Computed values

| formula | space group | theory | λep | relative contribution of the three lowest phonon branches to λ [%] | superconducting transition temperature [K] | superconducting Tc from anisotropic theory [K] | electronic heat capacity coefficient renormalised by electron-phonon coupling [mJ/(K² mol of formula units)] | sum of the spin-up and spin-down DOS at the Fermi energy [per eV per atom] |
|---|---|---|---|---|---|---|---|---|
| Sr2PdAuAs2 | P-6m2 | DFT-r2SCAN | 0.24 | 26 | 0.00 | 0.00 | 3.3 | 0.19 |
| mitrofanovite Pt3Te4 | - | PBEsol + spin-orbit coupling | 0.29 | 33 | 0.00 | 0.00 | 6.9 | 0.32 |